{"compound": "tetragonal Sr2IrPd3Sn4", "space_group": "P-4m2", "method": "DFT-r2SCAN", "shear modulus μ [GPa]": 22.6, "Young's modulus [GPa]": 62.4, "Poisson's ratio σ": 0.38, "crystallographic density D_x [g/cm³]": 8.41, "modulus of hydrostatic compression [GPa]": 83.4, "elastic anisotropy (universal index)": 0.99}
{"compound": "Rh5Ir2Pt", "space_group": "I4/mmm", "method": "DFT-r2SCAN", "shear modulus μ [GPa]": 170, "Young's modulus [GPa]": 430, "Poisson's ratio σ": 0.26, "crystallographic density D_x [g/cm³]": 16.2, "modulus of hydrostatic compression [GPa]": 302, "elastic anisotropy (universal index)": 0.20}
{"compound": "orthorhombic HfMnB4", "space_group": "Pbam", "method": "DFT-r2SCAN", "shear modulus μ [GPa]": 208, "Young's modulus [GPa]": 485, "Poisson's ratio σ": 0.17, "crystallographic density D_x [g/cm³]": 8.75, "modulus of hydrostatic compression [GPa]": 241, "elastic anisotropy (universal index)": 0.09}
{"compound": "tetragonal K3VO4 (potassium orthovanadate)", "space_group": "I-42m", "method": "DFT-r2SCAN", "shear modulus μ [GPa]": 9.4, "Young's modulus [GPa]": 26.1, "Poisson's ratio σ": 0.38, "crystallographic density D_x [g/cm³]": 2.40, "modulus of hydrostatic compression [GPa]": 37.8, "elastic anisotropy (universal index)": 0.42}
{"compound": "monoclinic CuCo2F9", "space_group": "C2", "method": "r²SCAN+U", "shear modulus μ [GPa]": 48.1, "Young's modulus [GPa]": 125, "Poisson's ratio σ": 0.30, "crystallographic density D_x [g/cm³]": 3.62, "modulus of hydrostatic compression [GPa]": 104, "elastic anisotropy (universal index)": 3.7}
{"compound": "orthorhombic MgPd6In5", "space_group": "Cmmm", "method": "DFT-r2SCAN", "shear modulus μ [GPa]": 37.3, "Young's modulus [GPa]": 102, "Poisson's ratio σ": 0.37, "crystallographic density D_x [g/cm³]": 9.97, "modulus of hydrostatic compression [GPa]": 129, "elastic anisotropy (universal index)": 2.3}
{"compound": "monoclinic TiMo5", "space_group": "C2/m", "method": "DFT-r2SCAN", "shear modulus μ [GPa]": 102, "Young's modulus [GPa]": 270, "Poisson's ratio σ": 0.32, "crystallographic density D_x [g/cm³]": 9.36, "modulus of hydrostatic compression [GPa]": 244, "elastic anisotropy (universal index)": 0.37}
{"compound": "Ti4TaC4", "space_group": "I4/m", "method": "DFT-r2SCAN", "shear modulus μ [GPa]": 160, "Young's modulus [GPa]": 389, "Poisson's ratio σ": 0.21, "crystallographic density D_x [g/cm³]": 6.78, "modulus of hydrostatic compression [GPa]": 227, "elastic anisotropy (universal index)": 0.09}
{"compound": "monoclinic Sr3Pt2In3", "space_group": "C2/m", "method": "DFT-r2SCAN", "shear modulus μ [GPa]": 20.6, "Young's modulus [GPa]": 53.4, "Poisson's ratio σ": 0.29, "crystallographic density D_x [g/cm³]": 7.24, "modulus of hydrostatic compression [GPa]": 41.5, "elastic anisotropy (universal index)": 1.8}
{"compound": "Ca2AgAu3Zn4", "space_group": "P-4m2", "method": "DFT-r2SCAN", "shear modulus μ [GPa]": 15.6, "Young's modulus [GPa]": 43.9, "Poisson's ratio σ": 0.40, "crystallographic density D_x [g/cm³]": 8.70, "modulus of hydrostatic compression [GPa]": 74.6, "elastic anisotropy (universal index)": 1.5}
{"compound": "orthorhombic BiTi8O7", "space_group": "Cmmm", "method": "DFT-r2SCAN", "shear modulus μ [GPa]": 90.5, "Young's modulus [GPa]": 230, "Poisson's ratio σ": 0.27, "crystallographic density D_x [g/cm³]": 5.89, "modulus of hydrostatic compression [GPa]": 165, "elastic anisotropy (universal index)": 0.22}
{"compound": "DyMnO3", "space_group": "Pnma", "method": "r²SCAN+U", "shear modulus μ [GPa]": 79.6, "Young's modulus [GPa]": 208, "Poisson's ratio σ": 0.30, "crystallographic density D_x [g/cm³]": 7.79, "modulus of hydrostatic compression [GPa]": 175, "elastic anisotropy (universal index)": 0.25, "lab value": "bulk modulus = 192 GPa (orthorhombic, synchrotron XRD)"}
{"compound": "IrPt3Si4", "space_group": "Pm", "method": "DFT-r2SCAN", "shear modulus μ [GPa]": 89.4, "Young's modulus [GPa]": 234, "Poisson's ratio σ": 0.31, "crystallographic density D_x [g/cm³]": 12.5, "modulus of hydrostatic compression [GPa]": 205, "elastic anisotropy (universal index)": 0.34}
{"compound": "monoclinic Bi4MnSe7", "space_group": "C2/m", "method": "r²SCAN+rVV10", "shear modulus μ [GPa]": 21.7, "Young's modulus [GPa]": 55.2, "Poisson's ratio σ": 0.27, "crystallographic density D_x [g/cm³]": 7.28, "modulus of hydrostatic compression [GPa]": 39.6, "elastic anisotropy (universal index)": 0.88}
{"compound": "orthorhombic BaPd2Al", "space_group": "Pmmn", "method": "DFT-r2SCAN", "shear modulus μ [GPa]": 19.7, "Young's modulus [GPa]": 52.9, "Poisson's ratio σ": 0.34, "crystallographic density D_x [g/cm³]": 6.55, "modulus of hydrostatic compression [GPa]": 54.5, "elastic anisotropy (universal index)": 1.0}
{"compound": "La6Bi3SbTe2", "space_group": "C2/m", "method": "r²SCAN+rVV10", "shear modulus μ [GPa]": 31.2, "Young's modulus [GPa]": 79.0, "Poisson's ratio σ": 0.27, "crystallographic density D_x [g/cm³]": 7.22, "modulus of hydrostatic compression [GPa]": 56.4, "elastic anisotropy (universal index)": 2.1}
{"compound": "Ti5InGa3", "space_group": "P63/mcm", "method": "DFT-r2SCAN", "shear modulus μ [GPa]": 56.9, "Young's modulus [GPa]": 147, "Poisson's ratio σ": 0.29, "crystallographic density D_x [g/cm³]": 6.27, "modulus of hydrostatic compression [GPa]": 119, "elastic anisotropy (universal index)": 0.57}
{"compound": "triclinic Mg8V5O16", "space_group": "P1", "method": "r²SCAN+U", "shear modulus μ [GPa]": 86.6, "Young's modulus [GPa]": 221, "Poisson's ratio σ": 0.28, "crystallographic density D_x [g/cm³]": 3.98, "modulus of hydrostatic compression [GPa]": 166, "elastic anisotropy (universal index)": 0.27}
{"compound": "Sr2LaAl2Sb4", "space_group": "C2/m", "method": "r²SCAN+rVV10", "shear modulus μ [GPa]": 16.8, "Young's modulus [GPa]": 44.3, "Poisson's ratio σ": 0.31, "crystallographic density D_x [g/cm³]": 5.10, "modulus of hydrostatic compression [GPa]": 39.6, "elastic anisotropy (universal index)": 1.2}
{"compound": "orthorhombic Cu3TaSe2S2", "space_group": "Cmm2", "method": "DFT-r2SCAN", "shear modulus μ [GPa]": 25.9, "Young's modulus [GPa]": 64.1, "Poisson's ratio σ": 0.24, "crystallographic density D_x [g/cm³]": 5.68, "modulus of hydrostatic compression [GPa]": 40.4, "elastic anisotropy (universal index)": 0.42}
{"compound": "hexagonal Sc6CoBi2", "space_group": "P-62m", "method": "DFT-r2SCAN", "shear modulus μ [GPa]": 43.0, "Young's modulus [GPa]": 108, "Poisson's ratio σ": 0.25, "crystallographic density D_x [g/cm³]": 6.04, "modulus of hydrostatic compression [GPa]": 71.8, "elastic anisotropy (universal index)": 0.16}
{"compound": "RbMg(CO3)F", "space_group": "P-62m", "method": "DFT-r2SCAN", "shear modulus μ [GPa]": 31.3, "Young's modulus [GPa]": 81.8, "Poisson's ratio σ": 0.31, "crystallographic density D_x [g/cm³]": 3.40, "modulus of hydrostatic compression [GPa]": 69.3, "elastic anisotropy (universal index)": 0.76}
{"compound": "rhombohedral Mg4PdAg2", "space_group": "R-3m", "method": "DFT-r2SCAN", "shear modulus μ [GPa]": 28.2, "Young's modulus [GPa]": 73.6, "Poisson's ratio σ": 0.31, "crystallographic density D_x [g/cm³]": 5.20, "modulus of hydrostatic compression [GPa]": 63.5, "elastic anisotropy (universal index)": 0.03}
{"compound": "MgHgSeS", "space_group": "R3m", "method": "r²SCAN+rVV10", "shear modulus μ [GPa]": 15.3, "Young's modulus [GPa]": 42.1, "Poisson's ratio σ": 0.37, "crystallographic density D_x [g/cm³]": 5.44, "modulus of hydrostatic compression [GPa]": 55.0, "elastic anisotropy (universal index)": 1.4}
{"compound": "tetragonal Ta2Pd9Ga", "space_group": "P4/mmm", "method": "DFT-r2SCAN", "shear modulus μ [GPa]": 79.1, "Young's modulus [GPa]": 210, "Poisson's ratio σ": 0.33, "crystallographic density D_x [g/cm³]": 12.8, "modulus of hydrostatic compression [GPa]": 203, "elastic anisotropy (universal index)": 0.34}
{"compound": "tetragonal TiNbF6", "space_group": "I4/mmm", "method": "r²SCAN+U", "shear modulus μ [GPa]": 32.8, "Young's modulus [GPa]": 88.3, "Poisson's ratio σ": 0.34, "crystallographic density D_x [g/cm³]": 3.19, "modulus of hydrostatic compression [GPa]": 94.1, "elastic anisotropy (universal index)": 18}
{"compound": "C10H12O3N2", "space_group": "P1", "method": "r²SCAN+rVV10", "shear modulus μ [GPa]": 7.7, "Young's modulus [GPa]": 19.0, "Poisson's ratio σ": 0.24, "crystallographic density D_x [g/cm³]": 1.31, "modulus of hydrostatic compression [GPa]": 10.8, "elastic anisotropy (universal index)": 1.5}
{"compound": "tetragonal LaAgAl3", "space_group": "I-4m2", "method": "DFT-r2SCAN", "shear modulus μ [GPa]": 47.8, "Young's modulus [GPa]": 119, "Poisson's ratio σ": 0.25, "crystallographic density D_x [g/cm³]": 5.15, "modulus of hydrostatic compression [GPa]": 78.5, "elastic anisotropy (universal index)": 0.20}
{"compound": "monoclinic RbTaO3", "space_group": "C2/m", "method": "DFT-r2SCAN", "shear modulus μ [GPa]": 29.2, "Young's modulus [GPa]": 77.6, "Poisson's ratio σ": 0.33, "crystallographic density D_x [g/cm³]": 6.27, "modulus of hydrostatic compression [GPa]": 71.3, "elastic anisotropy (universal index)": 1.5}
{"compound": "C8H12CdN10O2", "space_group": "Cc", "method": "r²SCAN+rVV10", "shear modulus μ [GPa]": 6.9, "Young's modulus [GPa]": 18.3, "Poisson's ratio σ": 0.33, "crystallographic density D_x [g/cm³]": 1.97, "modulus of hydrostatic compression [GPa]": 12.8, "elastic anisotropy (universal index)": 4.4}
{"compound": "tetragonal ZrTiAg2Ge4", "space_group": "P4mm", "method": "DFT-r2SCAN", "shear modulus μ [GPa]": 60.1, "Young's modulus [GPa]": 154, "Poisson's ratio σ": 0.28, "crystallographic density D_x [g/cm³]": 7.74, "modulus of hydrostatic compression [GPa]": 114, "elastic anisotropy (universal index)": 0.40}
{"compound": "Cd4Be3Si3O12S", "space_group": "P-43n", "method": "DFT-r2SCAN", "shear modulus μ [GPa]": 44.4, "Young's modulus [GPa]": 119, "Poisson's ratio σ": 0.34, "crystallographic density D_x [g/cm³]": 4.30, "modulus of hydrostatic compression [GPa]": 123, "elastic anisotropy (universal index)": 0.09}